Calculated properties

| formula | space group | system | functional | remark | energy of formation [eV] |
|---|---|---|---|---|---|
| gallium phosphide (GaP) | R3̄m | neutral vacancy on the P sublattice (V_P), in the phosphorus-rich limit, using a cell of 28 atoms | DFT-PBE | doubtful: it includes the strain energy of another functional's geometry | 2.0 |